First-principles data

Within DFT (r2SCAN), ZrCu5B2 [Immm] is found to have an energy of formation of -0.1 eV per atom. The (100) facet of Ca3Zr2O7 [Cmc21] was studied in r2SCAN+rVV10, where its semilocal ionisation energy equals 5.04 eV and its semilocal electron affinity equals 0.47 eV. Within DFT (r2SCAN), interstitial N in L12 HfAl3 [Pm-3m] is found to have a binding energy of one added N atom of 0.41 eV, a volume that one added N atom takes up of 5.0 Å³ and a change of the cell's net moment with one N atom added of 0.00 μB. Ge5F12 [P21/c] was studied in DFT (r2SCAN), where its shear modulus equals 12 GPa and its Young's modulus equals 28 GPa. Within DFT (r2SCAN), the (100) facet of La2Cu7Al3 [P2/m] is found to have a surface energy of 1.4 J/m². Within DFT (r2SCAN), Pb3SiO8 [P3221] is found to have an energy of formation of -1.3 eV per atom. CaRu2P2 [I4/mmm] was studied in DFT (r2SCAN), where its density equals 6.24 g/cm³, its energy above competing phases equals -160 meV/atom, its cohesive energy equals 5.32 eV/atom and its states at Fermi level equals 0.25 per eV per atom. Within r2SCAN+rVV10, the (0001) facet of Pb4Sb3 [R-3m] is found to have a surface energy of 0.3 J/m². Ga2Al3O8 [C2/m] was studied in DFT (PBEsol), where its energy of formation equals -2.4 eV per atom. Within DFT (LDA), the (10-10) facet of InHf4N3 [P63/mmc] is found to have a surface energy of 2.2 J/m². TaAuBe [Cmcm] was studied in DFT (r2SCAN), where its net moment equals 0.0 μB per atom. Within r2SCAN+rVV10, BaTaSe3 [P63/mmc] is found to have an energy of formation of -1.5 eV per atom. Within hybrid DFT (HSE06), CdAlSbTe [Pmn21] is found to have an energy of formation of -0.4 eV per atom. Interstitial N in MnFe7 [I4/mmm] was studied in DFT (r2SCAN), where its binding energy of one added N atom equals 0.73 eV, its volume that one added N atom takes up equals 2.6 Å³ and its change of the cell's net moment with one N atom added equals -1.9 μB. MnFeGa [P63/mmc] was studied in DFT (r2SCAN), where its density equals 7.50 g/cm³, its cohesive energy equals 3.68 eV/atom and its states at Fermi level equals 0.218 per eV per atom. ThCu2As2 [Pnma] was studied in DFT (r2SCAN), where its energy of formation equals -0.8 eV per atom.